Crystal, Symmetry, Method, Atomic volume [Å^3/atom]
hexagonal KZnBi, "P63/mmc, hexagonal", r2SCAN+rVV10, 32.6
rhombohedral Na2Sr8Si3Bi2, "R-3m, rhombohedral", r2SCAN meta-GGA, 38.0